Simulation summary

According to HSE06 hybrid DFT, K2Sn3O7 (Pnma) has a computed energy gap of 3.58 eV.

According to r2SCAN meta-GGA, the (112) face of YCo2B2C (I4/mmm) has an electron work function of 3.90 eV.

According to r²SCAN+D4, CdGaON (Pca21) has an atomic volume of 13.3 Å3/atom.

According to r2SCAN meta-GGA, Tb2CTe (R-3m) has a density ρ of 8.40 g/cc, an energy above the convex hull of competing phases of -22 meV atom⁻¹ and a D(EF) of 0.09 per eV per atom.

According to r2SCAN meta-GGA, the (10-10) face of Ca9Pb3O2 (P-3m1) (alternative slab cut) (remark: may be polar) has a surface formation energy of 0.89 J/m².

At the r²SCAN+U level, elpasolite Rb2NaCuF6 (temperature: 300) shows a Γ_4ph/Γ_total of heat-carrying phonons at 300 K (r2SCAN+U, BTE) of 18.2 % and a phonon mean free path at 50% cumulative lattice thermal conductivity at 300 K (BTE, r2SCAN+U) of 25.6 nm.

At the r²SCAN+D4 level, α-lithium amide shows a density ρ of 1.24 g/cc and an energy above the convex hull of competing phases of -81 meV atom⁻¹. In the lab, it shows a density of 1.18 g/cm³ (tetragonal).

According to optB88-vdW, Hf3Ni3Sb4 (I-43d) has a net spin moment of 0.00 Bohr magnetons per atom.

According to r²SCAN+U, ZnNbO3F (P21/m) has a formation energy from the elements of -2.68 eV atom⁻¹.

According to r²SCAN, with independent particles, CaAu6Si2 (P4/mmm) has an extinction coefficient κ of the film at a wavelength of 193 nm of 1.45 and a n_film(193 nm) of 1.42.

At the HSE06 hybrid DFT level, Be2TeS (I-42d) shows a computed direct band gap of 2.99 eV.

At the r2SCAN meta-GGA level, the (110) face of Zn3Hf2O7 (Cmc21) shows a surface formation energy of 1.35 J/m².

At the r2SCAN meta-GGA level, YPdSn (Pnma) shows a bulk modulus B of 100 GPa.

According to r2SCAN meta-GGA, wurtzite-stannite Cu2CdSiS4 has a density ρ of 4.30 g/cc, an energy above the convex hull of competing phases of -17 meV atom⁻¹ and an atomization energy per atom of 3.81 eV atom⁻¹. When it is measured, the density is 4.27 g/cm³ (orthorhombic, X-ray density).

According to rev-vdW-DF2, Cs2Li2As (P-3m1) has a formation energy from the elements of -0.47 eV atom⁻¹.

At the r²SCAN+rVV10 level, PbLu2Te4 (P2/m) shows a bulk modulus B of 39 GPa.

At the r2SCAN meta-GGA level, Zn3InO4 (I-42m) shows a ρph(300 K) along the best-conducting direction (r2SCAN, SOC-corrected where applicable) of 39.07 uOhm cm.

According to r2SCAN meta-GGA, the (107) face of AcGe2 (I41/amd) has a surface formation energy of 0.65 J/m².

At the r²SCAN+U level, olivine manganese orthogermanate shows an atomic volume of 12.2 Å3/atom.

At the r²SCAN+rVV10 level, ordered ZnTe0.5Se0.5 (P-4m2) shows a BTE-calculated LTC along the a axis at 300 K using r2SCAN of 13.46 W m⁻¹ K⁻¹, a κ_lat,b (300 K, BTE, r2SCAN) of 13.46 W m⁻¹ K⁻¹, a lattice thermal conductivity along [001] at 300 K obtained by solving the BTE with r2SCAN force constants of 12.33 W m⁻¹ K⁻¹, a Λ50 at 300 K (phonon BTE, r2SCAN) of 145.4 nm, a Tr(κL)/3 of the isotopically pure material at 300 K (BTE, r2SCAN functional) of 13.58 W m⁻¹ K⁻¹ and a fractional four-phonon contribution to the inverse lifetime of heat-carrying phonons at 300 K from Boltzmann transport theory at the r2SCAN level of 17.0 %.

According to Boltzmann equation in the hybrid HSE06, Zn2OS (I-42d) has a coherence fraction κC/κL at 300 K (HSE06, BTE) of 1.05 %, a maximum-to-minimum directional phonon thermal conductivity ratio at 300 K from HSE06 of 1.05, a lowest principal lattice thermal conductivity κ_lat at T = 300 K with the HSE06 hybrid functional of 20.05 W m⁻¹ K⁻¹, a mean phonon Γ/ω (HSE06, 300 K) of 1.4 % and a direction-averaged lattice thermal conductivity κ_lat at 300 K from the HSE06 phonon BTE of 20.35 W m⁻¹ K⁻¹.

At the r²SCAN+U level, Pb2Cu(PO4)2 (C2/m) shows a computed direct band gap of 2.55 eV.

According to DFT (PBEsol), DyCoSn (Pnma) has a shear modulus of 38 GPa and a Young's modulus of elasticity of 101 GPa.

At the Boltzmann equation in r²SCAN level, wurtzite-derived Zn2PN3 shows a coherence fraction κC/(κP + κC) at 300 K from r2SCAN BTE calculations of 0.64 %, a ratio of maximum to minimum directional lattice thermal conductivity at 300 K from the Boltzmann transport equation with the r2SCAN functional of 1.26, a lattice thermal conductivity along the least conductive direction at 300 K (BTE, r2SCAN) of 26.75 W m⁻¹ K⁻¹, a r2SCAN BTE mode-averaged phonon linewidth normalized by frequency at 300 K of 1.06 % and a r²SCAN-calculated mean κph at 300 K of 29.96 W m⁻¹ K⁻¹.